Simulation summary

1. Mn3Fe8Co intermetallic [R32], -2.25% uniaxial deformation along [1-100], cell otherwise fixed: PBEsol density of electronic states g(E) within roughly 0.4 eV on either side of the Fermi level 1.244 states/eV per atom, strain energy E_s 9.566 meV per atom, σ (uniaxial, tension positive) -14.06 GPa
2. InS [P63mc]: PBE (remark: doubtful) density of electronic states g(E) within roughly 0.2 eV on either side of the Fermi level 0.385 states/eV per atom
3. Ge2Sb2S5 [Cm]: HSE06 calculated E_g 0.7 eV
4. SnSi2O6 [C2], +3% [100] uniaxial strain: rigid-ion Morse (force field) lowest zone-centre optic mode frequency (negative when imaginary) 81.79 cm^-1
5. TaW6 intermetallic [I4/mmm], (001) in-plane biaxial strain of +1.5%, no out-of-plane cell relaxation: PBE (remark: doubtful) density of electronic states g(E) within roughly 0.2 eV on either side of the Fermi level 0.360 states/eV per atom
6. ScGaMgO4 [R3m]: PBEsol m_e* 0.41 m0
7. Au4Pb2P3Sb [Cm]: PBEsol ΔH_f 0.0 eV per atom
8. zinc-blende GaAs [F-43m]: GW (G0W0 from LDA) calculated E_g 0.9 eV; vs measured: band gap = 1.43 eV (zincblende)
9. ordered Ga0.75Al0.25P [Cm], +1.5% equibiaxial strain in (001): MACE-MPA-0 (machine-learned potential) cell volume per atom 21 Å³ per atom
10. tetrarooseveltite (BiAsO4), -2% equibiaxial strain in (001): PBE calculated E_g 2.8 eV
11. Al2NP [P3m1]: r²SCAN ΔH_f -0.8 eV per atom
12. HfNbAlC [P-3m1], +1.5% uniaxial strain along [0001]: PBEsol cell volume per atom 15 Å³ per atom
13. ordered CdS0.5Se0.5 [P3m1]: PBEsol+D3(BJ) cell volume per atom 26 Å³ per atom
14. ordered Si2.5Ge0.5N4 [Cc], [001]–[010] shear strain: +4.5%: PBE+D3(BJ) (remark: doubtful) orientationally averaged effective hole mass (harmonic average) 1.417 m0
15. lead tin sulfide PbSnS2 [Cm], -1.5% equibiaxial strain in (010): PBEsol calculated E_g 0.0 eV; vs measured: unstrained PbSnS2 (Pnma): optical gap = 1.05 eV
16. WSTe [P-6m2], +1.2% equibiaxial strain in (0001): PBE+D3(BJ) (remark: without LO-TO splitting) highest-frequency Γ mode without LO–TO splitting 396 cm^-1
17. lanthanum aluminum hydride LaAlH6 [R-3m], +0.5% equibiaxial strain in (0001): MACE-MPA-0+D3(BJ) (machine-learned potential) lowest zone-centre optic mode frequency (negative when imaginary) -265.3 cm^-1
18. Ti2NbTa2C5 [R3m]: PET-OMAD-S (machine-learned potential) cell volume per atom 11 Å³ per atom
19. InSn intermetallic [P63/mmc]: PBE+D3(BJ) ΔH_f 0.1 eV per atom
20. In2GaP3 [I-4m2]: PBEsol unit-cell edge length a 4.046 Å, c-axis lattice parameter 17.26 Å, ρ 4.612 g/cc, average nearest-neighbor distance ⟨d_NN⟩ 2.460 Å
21. CaMg9Co2 intermetallic [P6/mmm], +1.6% [1-100] uniaxial strain: CHGNet 0.3.0 (machine-learned potential) cell volume per atom 22 Å³ per atom
22. ordered ZnSe0.875Te0.125 [R3m], -1.5% [0001] uniaxial strain: PBEsol unit-cell edge length a 4.042 Å, c-axis lattice parameter 77.69 Å, ρ 5.454 g/cc, average nearest-neighbor distance ⟨d_NN⟩ 2.436 Å, min. Se–1NN distance 2.412 Å, longest center-to-vertex distance in the Se coordination polyhedron 2.455 Å
23. CrLiPO4 [I-4]: PET-OMat-S (machine-learned potential) cell volume per atom 13 Å³ per atom
24. VGaS2Se2 [P2/m]: r2SCAN+rVV10 net spin moment 0.1 μB per atom